Computed values

Crystal; Symmetry; Case; Functional; Result
MgTiCuIn; P4mm; (110) surface, 10.7 Å film; r2SCAN+rVV10; work function Φ 4.1 eV
cubic ZrCoNiSn (110); #216; 4.4 Å film; DFT-LDA; DOS within ~0.2 eV of EF 1.144 states/eV per atom